DFT results

Task: estimate the DFT (PBE) result for ZnCdC$_{2}$O$_{6}$ (R-3, #148).
Answer: hole conductivity effective mass (directional harmonic mean) 1.808 m_0

Task: estimate the rev-vdW-DF2 result for SnPbSTe (R3m, #160).
Answer: mean atomic volume 29.2 Å3/atom

Q: What does DFT (PBEsol) give for ordered Hf$_{0.5}$Ti$_{0.5}$N (P4/mmm, #123) (-1% biaxial strain in the (001) plane)?
A: The density of states within about 0.2 eV of the Fermi energy is 0.392 states/eV per atom, the ⟨v$_{F}$⟩ is 7.514 10⁵ m/s, the E$_{strained}$ − E$_{unstrained}$ is 4.736 meV per atom and the direction-averaged in-plane stress σ$_{ip}$ (positive for tension) is -7.200 GPa.

Q: What does DFT (PBEsol) give for InAl$_{3}$AsSb$_{3}$ (Cm, #8)?
A: The hole conductivity effective mass (directional harmonic mean) is 0.130 m_0.

Q: What does DFT (PBE) give for wurtzite CdS?
A: The theoretical density is 4.632 g/cm3, the average nearest-neighbor distance is 2.561 Å, the a-axis lattice constant is 4.188 Å, the lattice constant c is 6.817 Å and the shortest interatomic distance involving Cd is 2.561 Å.
Measurements on it find a density of 4.82 g/cm³ (300 K) and a = 4.137, c = 6.716 Å (hexagonal).

Task: estimate the PBE0@PBE result for alpha-GaAsO$_{4}$ (P3$_{1}$21, #152) (+1.5% biaxial strain in the (11-20) plane).
Answer: calculated E$_{g}$ (direct) 5.712 eV

Q: What does rev-vdW-DF2 give for Ba$_{2}$Ti$_{2}$Fe$_{2}$As$_{4}$O (I4/mmm, #139) (+2.4% biaxial strain in the (001) plane) (remark: doubtful)?
A: The density of states within about 0.4 eV of the Fermi energy is 0.715 states/eV per atom.

Task: estimate the LAK result for ScInSiGeO$_{7}$ (C2, #5) (C2 order with 100% unlike pairs).
Answer: calculated bandgap 4.14 eV

Q: What does DFT (PBEsol) give for CaMg$_{2}$Sb$_{2}$ (P-3m1, #164)?
A: The calculated E$_{g}$ (direct) is 1.364 eV.

Task: estimate the DFT (PBEsol) result for ScBi$_{2}$FeO$_{6}$ (R3, #146) (+1.5% uniaxial strain along [0001], other dimensions held) (remark: not the ground state).
Answer: average nearest-neighbor distance 2.054 Å, shortest Fe–neighbor distance in the first coordination shell 1.952 Å and distance from Fe to its farthest first-shell neighbor 2.163 Å

Q: What does DFT (r2SCAN) give for YInAlGaO$_{6}$ (R3, #146) (+1% biaxial strain in the (0001) plane, other dimensions held)?
A: The calculated bandgap is 3.35 eV.

Task: estimate the PBE0 result for SnPtS$_{4}$ (P3m1, #156) (+1.6% biaxial strain in the (0001) plane, other dimensions held).
Answer: calculated E$_{g}$ (direct) 2.842 eV